Calculated properties

formula; symmetry; theory; theoretical band-gap energy (incl. SOC) [eV]
HfZrTiNiPd3As4; Pm; HSE06; 0.00
NbPtTe5; Cmcm; HSE06; 0.00
NiMnTe4; P2/m; r2SCAN+rVV10; 0.00
Ga2I8Na; C2/m; r2SCAN+rVV10; 0.00
AgBiO4Zn; Imma; r²SCAN; 0.00
Zr2WMo3; R-3m; r²SCAN; 0.00
Au2BaBi2; P4/nmm; r2SCAN+rVV10; 0.00
La8Pt2RhRu; P2/m; r²SCAN; 0.00
InPt4Sr; F-43m; r²SCAN; 0.00
La2Au3Si3; Pmmn; r²SCAN; 0.00
Cr2GeTe6; P-31m; r2SCAN+rVV10; 0.00
Ta4Nb5; P-3m1; r²SCAN; 0.00